When a bilayer of α-In2Se3 (fourfold side down) on α-In2Se3 (fourfold side up) in AcBbA BcCaB stacking (sites lettered from the bottom, anions in capitals) is calculated with rev-vdW-DF2 (remark: not checked against measurements; a layer's own planes slip at some shifts, so it may keep its form only by symmetry; sensitive to the choice of valence shells), the van der Waals gap (distance between facing atomic planes) is 3.038 angstrom.